Calculated properties

r2SCAN meta-GGA predicts that lithium azide (LiN₃) in R3̄m, No. 166 has a net spin moment of 0.00 Bohr magnetons per atom.
r2SCAN meta-GGA gives Li7Pt2As3 in P-3m1 an incompressibility of 71 GPa.
r2SCAN meta-GGA gives strontium perchlorate (Sr(ClO₄)₂) in P1̄, No. 2 a density of 3.39 g/cm³, a signed distance to the hull of all other phases (positive above) of 106 meV/atom and a cohesive energy E_c of 3.16 eV/atom. As measured, Sr(ClO4)2 (phase not stated) has a density of 3 g/cm³ (298 K).
r2SCAN meta-GGA gives KTa(BO₃)₂ in R3̄m, No. 166 an elastic shear modulus of 37 GPa and a Young's modulus of 95 GPa.
r2SCAN meta-GGA predicts that uranyl oxide (UO₃) in P6₃22, No. 182 has an enthalpy of formation of -3.16 eV/atom. Experiment gives UO3 (γ) a formation enthalpy of -1223.8 kJ/mol (298.15 K).
HSE06 hybrid DFT gives Ca2Al2O5 in Ima2 a calculated minimum direct band gap of 5.31 eV.
r2SCAN meta-GGA predicts that BaMg₂As₂ in I4/mmm, No. 139 has a density of 4.31 g/cm³, a signed distance to the hull of all other phases (positive above) of 35 meV/atom and a cohesive energy E_c of 3.36 eV/atom.
r2SCAN meta-GGA predicts that LuPaIr2 in Pmmn has a volume of 20.7 Å3/atom.
DFT (PBEsol) predicts that Ag₂ReO₄ in P3m1, No. 156 has a net spin moment of 0.00 Bohr magnetons per atom.
r2SCAN+U+rVV10 gives Cs₇Fe₂Cl₁₁ in C2/m, No. 12 an enthalpy of formation of -1.96 eV/atom.
r2SCAN meta-GGA predicts that Mg₂Mn₄As₃ in P4/nmm, No. 129 has an enthalpy of formation of -0.45 eV/atom.
PBE against the same structure gives BaMg₂Sb₂ in I4/mmm, No. 139 (compare: structure) a GGA-PBE energy difference, this structure minus the lower one in the trial report of 36 meV/atom.